AcCuF6 [C2/m], at 7.5 GPa by HSE06 => distance from Ac to its farthest first-shell neighbor 2.659 angstrom, relative change in volume ΔV/V0 -6.076 %